crystal & symmetry & case & functional & remark & result \\
\hline
gaseous HfCpBr2⁺ & - & singlet, cation of: dibromo(cyclopentadienyl)hafnium & ωB97X-D3(BJ) & - & Hirshfeld charge on the Hf atom 0.80 e; Hirshfeld charge on the cyclopentadienyl ligand 0.32 e; Hirshfeld charge on each Br atom -0.06 e \\
0.5 ML O(3-fold hollow)/Mo(110)-(2×1) & - & C atom (bonded to H and 2 N; C-N 1.34 Å) of intact adsorbed 1,2,4-triazole, θ = 0.89 nm⁻² & r2SCAN on r2SCAN+rVV10 geometries & - & Bader charge of C (ground state) 1.08 e; Bader charge of C (with the core hole, counting its charge) -0.24 e; adsorbate's gain of Bader electrons with the core hole (which overstates the charge transfer) 0.73 \\
H$_{2}$O$_{2}$-induced oxidation in water of the In–As linkage in an InCl$_{2}$(H$_{2}$O)–AsH$_{2}$ cluster representing InAs & - & extra explicit H2O: 3, etchant: 1 mol/L, reaction type: multistep oxidation & ωB97M-V/C-PCM//B3LYP-D4 & this method missed its lab check; no saddle was found, so a constrained structure stands in for it; includes the metal's uptake of water; the metal may hold too few waters & Gibbs energy of the second transition state relative to the separated reactants (In-As breaks, 25 °C) -240.0 kJ/mol \\
gaseous MnCl & - & - & ωB97M(2)//PBE0-D3(BJ) & - & energy of the broken-symmetry quintet relative to the septet 51.6 kJ/mol \\
one zirconium atom incorporated on the nickel sublattice of NiAl at 4.2 Å below the Al/Ni-terminated (110) face & - & - & BEEF-vdW on rescaled rev-vdW-DF2 geometries & the same calculation in rev-vdW-DF2 missed its lab check on pure metals & substitution energy (Zr taken from solid Zr, Ni returned to ferromagnetic solid Ni) 2.42 eV \\
OH-terminated amorphous Al$_{2}$O$_{3}$ (7.2 OH nm⁻²) & - & C atom (in C12H33HfN4; bonded to 3 H and C; 3.8 Å above the adsorbate-free surface's top heavy atom; one of 3 alike) of reacted Hf(NEtMe)4 (turned into C12H33HfN4 (with H from the slab, on O)), θ = 0.45 nm⁻² & r2SCAN ΔSCF on r2SCAN+rVV10 geometries & not checked against measurements; one small patch, and a learned potential made the glass; the surface is metastable, as it has a lower form; other products may be lower & core-level C 1s binding-energy shift (relative to C bonded to 3 H and C in gaseous Hf(NEtMe)4) 0.00 eV; initial-state part of the C 1s shift (relative to C bonded to 3 H and C in gaseous Hf(NEtMe)4) 0.53 eV; final-state (screening) part of the C 1s shift (relative to C bonded to 3 H and C in gaseous Hf(NEtMe)4) -0.53 eV \\
low-density a-InGaZnO$_{4}$ (ρ = 4.75 g/cm³) & - & In atom (bonded to 5 O; 3.75 Å from the defect) at an O vacancy (charge 0; the missing O was bonded to 2 Ga and 1 Zn; nearest metals Ga at 2.1 Å, Ga at 2.4 Å, Zn at 2.6 Å, In at 3.6 Å and In at 3.6 Å) & HSE06 on r2SCAN geometries & such values missed their lab check, which had only other elements; a learned potential made the glass & quadrupole coupling C_Q of ¹¹⁵In 298 MHz \\
bare Ta(110) & - & ordered monolayer of the thiol C12H26S (R-SH → RS* + ½ H2, R = dodecyl), 4.35 molecules per nm², 1 per cell & rev-vdW-DF2 & - & number of gauche bonds in the tails 0 per cell; mean number of bonds to the surface 4 per molecule; mean bond length from the molecule's S to the surface's Ta 2.59 Å \\
methylated amorphous SiO$_{2}$ as a model for SiOCH, with 2.8 Si–CH$_{3}$ nm⁻² and 1.4 OH nm⁻² & - & reaction O-H* + Ru(EtCp)2 → O-Ru(EtCp)* + EtCpH (Ru(EtCp)2 = bis(ethylcyclopentadienyl)ruthenium) at a full inhibitor layer of (diethylamino)trimethylsilane (bound by SiMe3(NEt2) + H* → SiC3H9* + C4H11N; 0.7 per nm²), cell footprint 1.45 nm² & optB88-vdW//r2SCAN+rVV10 & not checked against measurements; one patch of a glass that a learned potential made; the slab may have a lower form & transition-state energy (relative to the separated reactants) 1.37 eV; activation barrier (from the adsorbed state) 2.45 eV; shift of the transition-state energy by the inhibitor (inhibited less uninhibited surface, each at its best site) 0.56 eV; reaction energy (from the separated reactants to the adsorbed products) 0.52 eV; reaction energy (from the separated reactants to the separated products) 1.98 eV \\
amorphous multicomponent oxide with In, Ga and Zn cations in a mole ratio of 1:3:2 & - & O atom (bonded to 3 Ga; 2.70 Å from the defect) at interstitial H (charge +1; as a hydroxyl; nearest metals Ga at 2.5 Å, Zn at 2.7 Å, In at 2.8 Å, Ga at 3.4 Å and Ga at 3.4 Å) & HSE06 on r2SCAN geometries & such values missed their lab check; a learned potential made the glass & quadrupole coupling C_Q of ¹⁷O 6.33 MHz \\
MgO & - & scandium substituting for magnesium (Sc$_\text{Mg}$) & DD-RSH-CAM & a further charge may be stable; this method missed its lab check & highest stable charge 1 e; lowest stable charge 0.00 e \\
the gas-phase ion-pair formation e⁻ + InH2(NEt2) → InH2⁻ + NEt2⁺ (rearranged) + e⁻ & - & - & PBE0-D3(BJ)//ωB97X-D3(BJ) & not checked against measurements & thermochemical threshold energy at 0 K 6.36 eV \\
monoclinic HfO2 & P21/c & interstitial Ni, charge -1, spin 1/2, about C1 symmetry, nucleus: O with 1 Ni at 1.94 Å and 3 Hf at 2.07 to 2.15 Å, 1.94 Å from the atom with the most spin & r2SCAN on HSE06 geometries & this charge is never the stable one & quadrupole coupling eQVzz/h of ¹⁷O -2.07 MHz; net spin on the atom (in its Voronoi cell) 0.066 electrons \\
gaseous RuEt(CO)⁺ & - & singlet, rearranged, cation of: carbonyl(ethyl)ruthenium & ωB97X-D3(BJ) & a ground state's spin is unsure & Hirshfeld charge on the Ru atom 0.67 e \\
H diffusion into the Ni/Si-terminated NiSi(010) surface & - & axes b < a < c, 1.7 H atoms/nm², from its most stable site on the surface to that up to 2.15 Å deep & RPBE on rescaled rev-vdW-DF2 geometries & not checked against measurements & overall barrier (without zero-point energy) 1.35 eV \\
aqueous-phase ligand exchange [Cu(H$_{2}$O)$_{4}$]⁺ + C$_{5}$H$_{7}$O$_{2}$⁻ → [Cu(C$_{5}$H$_{7}$O$_{2}$)(H$_{2}$O)] + 3 H$_{2}$O & - & ligand, in any protonation state: acetylacetonate & ωB97M-V/SMD//B3LYP-D4 with no outer waters & this method missed its lab check; the method's mean absolute error on like measurements is 8.1 log units & log10 of the binding constant at 25 °C 11.0; standard Gibbs energy of reaction at 25 °C -62.9 kJ/mol \\